Calculated properties

formula	symmetry	system	theory	remark	result
Hf<sub>5</sub>Si<sub>3</sub>N	No. 193	F<sub>i</sub> defect	r²SCAN	with one N atom pushed out of its site	volume that one added F atom takes up 8.4 Å³
orthorhombic nickel monosilicide	No. 62	F<sub>i</sub> defect	r²SCAN	-	volume that one added F atom takes up 16.6 Å³; change of the cell's net moment with one F atom added 0.00 μB